DFT results

LAK predicts that a neutral Al vacancy defect (site 4 of 6) in Ta2NbNi3Al6 intermetallic (space group Cm) (periodic cell with 36 atoms) has a DOS near EF (about ±0.4 eV) of 0.618 states/eV per atom.
HSE06 gives Zr5Sn3Si (space group P63/mcm) a DOS near EF (about ±0.4 eV) of 0.451 states/eV per atom.
r2SCAN+SOC gives a neutral C vacancy defect (site 6 of 8) in TaSiC2 (space group R3m) (periodic cell with 48 atoms) a DOS near EF (about ±0.4 eV) of 0.254 states/eV per atom.
r²SCAN predicts that a neutral Ge vacancy defect (4-fold site) in ruthenium germanide (Ru3Ge7) (space group Im-3m) (periodic cell with 40 atoms) has a DOS near EF (about ±0.4 eV) of 0.447 states/eV per atom.
PBEsol predicts that Mn substituting for Rh in L12 TaRh3 (space group Pm-3m) (1 in 24) has a DOS near EF (about ±0.4 eV) of 0.623 states/eV per atom, a spin polarization near the Fermi level of -0.35 %, a cell spin magnetic moment of 2.025 μB and a largest local spin magnetic moment μ_spin of 2.224 μB.
HSE06 gives Co replacing Zn (site 2 of 3) in Sr2AuZn4Sn3 intermetallic (space group C222) (1-in-12 replacement) a DOS near EF (about ±0.4 eV) of 0.283 states/eV per atom, a spin polarization near the Fermi level of -1.17 %, a cell spin magnetic moment of 2.026 μB and a largest local spin magnetic moment μ_spin of 2.010 μB.
r²SCAN predicts that Al replacing Co (next to 8 Ga) in Co3ZnGa2 intermetallic (space group P4/mmm) (1-in-12 replacement) (remark: doubtful) has a DOS near EF (about ±0.4 eV) of 0.429 states/eV per atom, a spin polarization near the Fermi level of 14.71 %, a cell spin magnetic moment of 0.648 μB and a largest local spin magnetic moment μ_spin of 0.988 μB.
HSE06 predicts that Cr replacing Ti in L12 titanium trialuminide (space group Pm-3m) (1-in-8 replacement) has a DOS near EF (about ±0.4 eV) of 0.388 states/eV per atom, a spin polarization near the Fermi level of -0.46 %, a cell spin magnetic moment of 4.395 μB and a largest local spin magnetic moment μ_spin of 3.660 μB.
PBEsol predicts that Mo4Ge3Si5 (space group P4mm) has a DOS near EF (about ±0.4 eV) of 0.167 states/eV per atom.
OFR2 predicts that a neutral Al-on-Cu antisite in Ti3CuAl2 (space group P2/m) (24-atom cell) has a DOS near EF (about ±0.4 eV) of 0.909 states/eV per atom.
r2SCAN+SOC gives In4Bi3 intermetallic (space group R-3) a DOS near EF (about ±0.4 eV) of 0.460 states/eV per atom.
HSE06 predicts that neutral antisite Rh on the Si sublattice (3-fold site) in lanthanum rhodium silicide (LaRhSi2) (space group P21/m) (periodic cell with 32 atoms) has a DOS near EF (about ±0.4 eV) of 0.358 states/eV per atom.
mTASK gives S substituting for Se (site 3 of 7) in Nb2W2Se7Te (space group P1) (1 in 14) a DOS near EF (about ±0.4 eV) of 0.404 states/eV per atom.
r²SCAN gives Ca5Au2 (space group P-1) a DOS near EF (about ±0.4 eV) of 0.777 states/eV per atom.
HSE06 predicts that neutral antisite Ag on the Au sublattice in Au2AgAl intermetallic (space group P4/mmm) (periodic cell with 32 atoms) has a DOS near EF (about ±0.4 eV) of 0.249 states/eV per atom.
WC predicts that neutral antisite Ge on the B sublattice in Nb2BGe (space group P63/mmc) (periodic cell with 32 atoms) (remark: doubtful) has a DOS near EF (about ±0.4 eV) of 0.463 states/eV per atom.